We ran r2SCAN+rVV10 on the etch step (*O)SiF3 + H2(g) → *OH + SiHF3(g) (H2 breaking the last Si-O back bond; once the site has reacted with 2 HF) on α-cristobalite SiO2(101) with 4.9 single silanols per nm² (1.63 nm² cell) and found that its zero-point energy correction to the barrier relative to the adsorbed reactant is 0.11 eV, its vibrational zero-point correction to the saddle-point energy relative to the infinitely separated reactants is 0.15 eV, its ZPE correction to the reactant adsorption energy is 0.04 eV and its ΔE_ZPE (separated reactants → separated products) is 0.21 eV.